| crystal | symmetry | functional | net magnetization [μB per atom] |
|---|---|---|---|
| MgCdZnP2 | P2/m, monoclinic | r²SCAN | 0.00 |